Task: estimate the HSE06 result for neutral V_Ge in titanium iron germanide Ti6FeGe2 (P-62m, No. 189) (27-atom cell, from the pure elements) (remark: doubtful: it includes the strain energy of another functional's geometry).
Answer: formation enthalpy 3.83 eV

Q: What does HSE06 give for neutral V_Rh (next to 6 Rh and 6 Ru) in Ru4Rh5 intermetallic (I4/mmm, No. 139) (27-atom cell, Rh-rich) (remark: doubtful: it includes the strain energy of another functional's geometry)?
A: The formation enthalpy is 2.90 eV.

Task: estimate the HSE06 result for the calcium tungsten oxide Ca2WO5 (C2, No. 5).
Answer: computed band gap 4.59 eV

Q: What does optB88-vdW give for the (110) face of TaCu2Al intermetallic (P4/mmm, No. 123) (8.1 Å film) (remark: doubtful)?
A: The electronic density of states near the Fermi level (within about 0.2 eV) is 0.580 states/eV per atom.

Q: What does RS-DDH give for Sb substituting for Pb in HPbOI (Pnma) (12.5% Sb) (remark: doubtful)?
A: The computed largest Eg near the Fermi energy is 1.893 eV.

Q: What does TASK give for neutral V_Si (site 1 of 3) in Ge6Si5Sn (P2, No. 3) (24-atom cell)?
A: The computed ε(lowest unoccupied) − ε(highest occupied) is 0.000 eV.

Q: What does HSE06+D3(BJ) give for Pt3S3TeSe2 (Cm)?
A: The E_form is -0.47 eV per atom.

Q: What does HISS+SOC give for the (010) face of scandium lead bismuth oxide ScPb2BiO6 (P21/c, No. 14) (8.8 Å film)?
A: The EA is 4.06 eV.